First-principles data

A Cu atom occupying a Ni lattice site (Cu_Ni) (site 1 of 3) in CoFe3Ni3Pt in Fmmm, orthorhombic (16.7% Cu) was studied in DFT (r2SCAN), where its density of states within about 0.4 eV of the Fermi level equals 0.668 states/eV per atom, its spin polarisation near the Fermi level equals -60.38 % and its largest spin moment on one atom equals 3.061 μB.

Within DFT (PBEsol), a neutral In vacancy (4-fold site) in BaPtPdIn2 in P4/nmm (30-atom cell) is found to have a density of states within about 0.4 eV of the Fermi level of 0.530 states/eV per atom.

A neutral Pd monovacancy (V_Pd) in Nb3Pd2 in I4/mmm, tetragonal (25-atom cell) was studied in DFT (PBEsol), where its density of states within about 0.4 eV of the Fermi level equals 0.794 states/eV per atom.

A Sc atom occupying a Ca lattice site (Sc_Ca) in CaCu2O3 in Pmmn, orthorhombic (1 in 8) was studied in r2SCAN+SOC, where its density of states within about 0.4 eV of the Fermi level equals 0.293 states/eV per atom.

Within HISS, Ti substituting for Nb in HfNb2C3 in P-3m1 (1 in 8) is found to have a density of states within about 0.4 eV of the Fermi level of 0.207 states/eV per atom.

A neutral La monovacancy (V_La) (next to 1 Ag, 4 Al and 9 La) in AgAlLa4 in P4/mmm, tetragonal (24-atom cell) was studied in DFT (PBEsol), where its density of states within about 0.4 eV of the Fermi level equals 1.053 states/eV per atom.

Within DFT (PBEsol), a Cd atom occupying an Au lattice site (Cd_Au) (next to 4 Ag, 2 Au and 6 Zn) in Ag2Au5Zn5 in C2/m, monoclinic (1 in 15) is found to have a density of states within about 0.4 eV of the Fermi level of 0.271 states/eV per atom.

A neutral N monovacancy (V_N) (next to 2 Ca, 3 Hf and 1 Sc) in CaHf2N4Sc in Imma, orthorhombic (32-atom cell) was studied in BEEF-vdW, where its density of states within about 0.4 eV of the Fermi level equals 0.197 states/eV per atom.